Task: estimate the PBEsol result for Cr3Si-type trimolybdenum silicide.
Answer: density of states within about 0.4 eV of the Fermi level 0.483 states/eV per atom

Task: estimate the r²SCAN result for intermetallic TaIr2Co (Ama2, orthorhombic).
Answer: density of states within about 0.4 eV of the Fermi level 0.578 states/eV per atom

Task: estimate the vdW-DF2 result for intermetallic VFe2NiPt (P2/c, monoclinic) (superlattice with a 2 + 2 repeat) (remark: doubtful).
Answer: density of states within about 0.4 eV of the Fermi level 1.196 states/eV per atom, spin polarisation near the Fermi level -17.37 % and largest spin moment on one atom 2.258 μB

Q: What does r²SCAN give for L12 TiCo3 (Pm-3m) (remark: doubtful)?
A: The density of states within about 0.4 eV of the Fermi level is 0.747 states/eV per atom, the spin polarisation near the Fermi level is -89.99 % and the largest spin moment on one atom is 1.281 μB.

Q: What does r²SCAN give for intermetallic InIr5 (P-3m1, trigonal)?
A: The density of states within about 0.4 eV of the Fermi level is 0.859 states/eV per atom.

Q: What does LDA (VWN) give for intermetallic Rh2PtTi4 (R-3m, rhombohedral)?
A: The density of states within about 0.4 eV of the Fermi level is 1.191 states/eV per atom.

Task: estimate the PBEsol result for intermetallic TaZrInGa (P4mm, tetragonal).
Answer: density of states within about 0.4 eV of the Fermi level 0.497 states/eV per atom, shear modulus (Hill average) 53.53 GPa, Young's modulus (Hill average) 141.4 GPa, elastic constant C11 233.2 GPa, elastic constant C12 70.24 GPa and elastic constant C13 93.65 GPa

Q: What does PBEsol give for intermetallic AgPtCu2 (P2/c, monoclinic) (superlattice with a 2 + 2 repeat)?
A: The density of states within about 0.4 eV of the Fermi level is 0.384 states/eV per atom.

Q: What does mBEEF give for intermetallic Ni3Sn (Pmmn, orthorhombic)?
A: The density of states within about 0.4 eV of the Fermi level is 0.873 states/eV per atom.

Q: What does r²SCAN+D3(BJ) give for HfTiCl6 (P-31m)?
A: The density of states within about 0.4 eV of the Fermi level is 0.408 states/eV per atom.

Task: estimate the MS-B86bl result for intermetallic TaTi (P4/nmm, tetragonal) (superlattice with a 2 + 2 repeat).
Answer: density of states within about 0.4 eV of the Fermi level 1.630 states/eV per atom

Task: estimate the WC result for Ba8GeP2Pb (P4/mmm, tetragonal) (superlattice with a 1 + 1 repeat).
Answer: density of states within about 0.4 eV of the Fermi level 0.648 states/eV per atom

Task: estimate the v2-sregTM result for ordered TiIrSi0.5Ge0.5 (Pmn2_1, orthorhombic).
Answer: density of states within about 0.4 eV of the Fermi level 0.651 states/eV per atom

Q: What does vdW-DF3-opt1 give for ScTaN2 (scandium tantalum nitride) (R3m, rhombohedral)?
A: The density of states within about 0.4 eV of the Fermi level is 0.097 states/eV per atom.

Q: What does PBEsol give for AgHgAl2O4 (P-6m2)?
A: The density of states within about 0.4 eV of the Fermi level is 0.315 states/eV per atom.

Q: What does PBEsol give for intermetallic HfTiRhAu3 (P4mm, tetragonal) (superlattice with a 1 + 1 repeat)?
A: The density of states within about 0.4 eV of the Fermi level is 0.611 states/eV per atom.

Q: What does optB86b-vdW give for Ta4FeP (tantalum iron phosphide) (P4/mcc, tetragonal)?
A: The density of states within about 0.4 eV of the Fermi level is 0.844 states/eV per atom.

Q: What does LDA give for D022 tantalum trialuminide?
A: The density of states within about 0.4 eV of the Fermi level is 0.195 states/eV per atom.

Q: What does r²SCAN give for ordered LaZr0.5Ti0.5Si0.5Ge0.5 (P222_1, orthorhombic) (superlattice with a 1 + 1 repeat)?
A: The density of states within about 0.4 eV of the Fermi level is 1.127 states/eV per atom.

Q: What does r²SCAN give for ordered Fe2Rb0.5K0.5Se2 (P4/mmm, tetragonal) (superlattice with a 1 + 1 repeat)?
A: The density of states within about 0.4 eV of the Fermi level is 0.608 states/eV per atom, the spin polarisation near the Fermi level is -43.74 % and the largest spin moment on one atom is 3.087 μB.

Task: estimate the r²SCAN result for HfZrCu2Sn4 (P4mm).
Answer: density of states within about 0.4 eV of the Fermi level 0.405 states/eV per atom

Q: What does r²SCAN+D3(BJ)-ATM give for intermetallic W2Pd4CdAu (R-3m, rhombohedral) (superlattice with a 1 + 1 repeat)?
A: The density of states within about 0.4 eV of the Fermi level is 0.703 states/eV per atom.

Q: What does TPSS give for C2CrMoNbTa (P3m1, trigonal) (superlattice with a 1 + 1 repeat)?
A: The density of states within about 0.4 eV of the Fermi level is 0.458 states/eV per atom.

Task: estimate the PBEsol result for intermetallic CoNiSn (Cmcm, orthorhombic) (remark: doubtful: the average over energy may be far from the value at the Fermi level itself, and can even change the other way).
Answer: density of states within about 0.4 eV of the Fermi level 0.976 states/eV per atom